HSE06 hybrid DFT predicts that a Ge vacancy near the SiO₂/Si₀.₇₅Ge₀.₂₅(110) interface (Si₀.₇₅Ge₀.₂₅ strained to Si) (in the Si₀.₇₅Ge₀.₂₅, 8.7 Å away from interface 1, site bonded to 2 germanium and 2 silicon atoms) (remark: one site in one model; this method missed its lab check) has a thermodynamic charge-state transition energy (0/-1) from the valence band top of Si₀.₇₅Ge₀.₂₅ of 0.49 eV, an EC − Et (0/-1, Si₀.₇₅Ge₀.₂₅) of 0.41 eV, a Fermi level above the amorphous SiO₂ VBM at which charge states 0 and -1 have equal formation energy of 4.32 eV, an E_CBM(a-SiO₂) − ε(0/-1) of 3.16 eV, a thermodynamic charge-state transition energy (-1/-2) from the valence band top of Si₀.₇₅Ge₀.₂₅ of 0.84 eV and an EC − Et (-1/-2, Si₀.₇₅Ge₀.₂₅) of 0.06 eV.